First-principles data

Within HSE06, Ge substituting for Al (4-fold site) in Ca2Al2O5 in Ima2 (1 in 8) is found to have a calculated largest gap near E_F of 1.762 eV, a calculated energy of the lowest unoccupied state relative to the highest occupied state of 1.701 eV, a net magnetic moment of the simulation cell (spin only) of 1 Bohr magnetons and a maximum site-projected spin moment of 0.165 Bohr magnetons.

Within PBEsol+D3(BJ), Pb substituting for Na (site 1 of 2) in Na2LiTlCl6 in R3 (1 in 6) is found to have a net magnetic moment of the simulation cell (spin only) of 0.999 Bohr magnetons and a maximum site-projected spin moment of 0.303 Bohr magnetons.

Within SCAN0, a neutral vacancy on the sulfur sublattice (V_S) (site 3 of 5) in Cd6S5Te in Cm (36-atom cell) is found to have a calculated largest gap near E_F of 2.612 eV and a calculated energy of the lowest unoccupied state relative to the highest occupied state of 2.612 eV.

Within HSE06, NaBaAgSnSe4 in I-4 is found to have a conduction-band effective mass of 0.24 m0.

A (0001)-oriented film of Ba2NiF6 (about 9 Å thick (on the ordered crystal's own axes), with Pb for the outermost Ba) was studied in HISS, where its ionization potential (IP) equals 8.77 eV.

Within PBEsol, Cs2ZnSnTeSe3 in Cm is found to have a bulk modulus of 20 GPa.

Within r2SCAN, a neutral vacancy on the nitrogen sublattice (V_N) in Hf4ZrTiN6 in P3 (36-atom cell, from the pure elements) is found to have an energy of formation of 3.54 eV.

an Au2Cu2Sn(100) slab in P4/mbm (6.9 Å film) was studied in HSE06, where its calculated E_g equals 0.00 eV.

A neutral vacancy on the cadmium sublattice (V_Cd) (site 5 of 5) in MgCd5Se2Te4 in P3m1 (36-atom cell) was studied in r2SCAN, where its average outward movement of the atoms coordinating the defect site equals -0.014 Å and its largest host-atom relaxation distance equals 0.159 Å.

Within r2SCAN, a palladium dopant on a gold site (Pd_Au) (site 2 of 5) in TiAu9 in C2/m (1 in 27) is found to have a lattice parameter a of 9.173 Å, a b lattice parameter of 4.050 Å, a unit-cell edge length c of 9.266 Å, a ⟨d_NN⟩ (dopant site, 12-fold coordination) of 2.885 Å and a relative change in volume per atom of -0.594 %.

Within r2SCAN, a LaTi2Ga4(100) slab in I4/mmm (3.4 Å film) is found to have a work function Φ of 4.49 eV.

Within HSE06, a selenium dopant on a bromine site (Se_Br) (5-fold site) in K2NiBr5 in I4mm (1 in 20) (remark: doubtful) is found to have a calculated largest gap near E_F of 0.872 eV.

Within AM05, neutral oxygen at an interstitial site (O_i) in Pt2AgSn4 in R-3m (28-atom cell) is found to have a DOS near E_F (about ±0.4 eV) of 0.323 states/eV per atom.

The (101) surface of Sc5Cu4Al in P4/mmm (12.6 Å film) was studied in HSE06, where its work function Φ equals 3.58 eV.

Within PET-OMat-S (machine-learned potential), Ir substituting for Bi (site 2 of 2) in GeBi4Te7 in P-3m1 (1 in 12) (remark: doubtful: it includes the strain energy of another functional's geometry) is found to have a substitutional energy of 0.87 eV.

Mg2RhCoSb2 in Ibam was studied in HISS, where its calculated E_g equals 0.00 eV.

A neutral C interstitial in ScZr4In5 in P4/mmm (40-atom cell) was studied in r2SCAN, where its largest host-atom relaxation distance equals 0.158 Å.

Within SCAN+rVV10, a beryllium dopant on a germanium site (Be_Ge) in Ag2GeS3 in Cm (1 in 6) (remark: doubtful) is found to have a net magnetic moment of the simulation cell (spin only) of 0.470 Bohr magnetons and a maximum site-projected spin moment of 0.058 Bohr magnetons.

A neutral tantalum antisite on the titanium site (Ta_Ti) in TiTaNbRu3 in P4mm (24-atom cell) was studied in r2SCAN, where its DOS near E_F (about ±0.4 eV) equals 0.693 states/eV per atom.

ZrCo2Ni4 in I4/mmm was studied in HISS, where its calculated E_g equals 0.00 eV.

MgZr2Ir3 in P4/mmm was studied in LDA, where its calculated E_g equals 0.00 eV.

Ti3Ta2Nb2Ru7 in Pm was studied in r2SCAN+D3(BJ)-ATM, where its DOS near E_F (about ±0.4 eV) equals 0.505 states/eV per atom.

Within HSE06, a HgGeS(11-20) slab in P3m1 (8.9 Å film) (remark: doubtful: it includes the strain energy of another functional's geometry) is found to have an E_surf of 0.17 J m⁻².

The (100) surface of ScMnSi in P4/nmm (7.5 Å film) was studied in r2SCAN, where its magnetization M equals 0.99 μB per atom.

Within r2SCAN, neutral hydrogen at an interstitial site (H_i) in ordered Ba0.5Sr0.5Zn in P4/mmm (32-atom cell) is found to have a largest host-atom relaxation distance of 0.143 Å.

Ti3GaO in Cmcm was studied in PBEsol, where its V/N equals 13.2 Å3/atom.

I substituting for S in Pb7S2Se5 in C2/m (1 in 6) was studied in PBEsol, where its calculated energy of the lowest unoccupied state relative to the highest occupied state equals 0.000 eV.

a Li4SrAs2(11-20) slab in R-3m (8.7 Å film) was studied in r2SCAN, where its E_vac − E_CBM equals 2.35 eV.

Within HSE06, CuWO3F2 in P21/m is found to have a calculated largest gap near E_F of 4.280 eV, a calculated energy of the lowest unoccupied state relative to the highest occupied state of 4.280 eV and a maximum site-projected spin moment of 0.805 Bohr magnetons.

Within PBEsol+D3(BJ), AgIn2Se3I in P1 is found to have a calculated E_g of 0.31 eV.

Within r2SCAN, GdNiBi in F-43m is found to have a maximum site-projected spin moment of 6.836 Bohr magnetons.

In substituting for Cd (site 1 of 5) in Cd5STe4 in Cm (1 in 15) was studied in SevenNet-l3i5 (machine-learned potential), where its substitutional energy equals 0.17 eV.